Calculated properties

[r2SCAN+rVV10] Ge(111), with one H on each top Ge atom, after replacing 0.8 H per nm² by F, reaction H(surface) + 1/2 F2(g) → F(surface) + 1/2 H2(g), 1.25 nm² cell (remark: this method missed its lab check on metals): mean reaction energy (from zero up to this coverage) = -3.23 eV